Computed values

Q: What does DFT-PBEsol give for MnRh2In (P4/mmm) (+2% biaxial strain in the (001) plane) (remark: without LO-TO splitting)?
A: The top optical phonon is 242 cm-1.

Q: What does DFT-r2SCAN give for Ni4AuSn (C2/m, #12) (remark: doubtful: the average over energy may be far from the value at the Fermi level itself, and can even change the other way)?
A: The density of states within about 0.2 eV of the Fermi level is 0.881 states/eV per atom.